Calculated properties

ScZrSi(100) slab in P4/nmm, 12.0 Å thick film | HSE06 | WF 3.36 eV
millerite (nickel sulphide) in R3m, (11-20) slab, 4.7 Å thick film | PBEsol | WF 5.16 eV